Computed values

Within r2SCAN, an isolated Ru solute atom in cubic zirconium nitride (remark: it replaces Zr; with a chemical potential of -2.72 eV for the replaced atom) is found to have a solution energy relative to the elemental solute of 2.31 eV.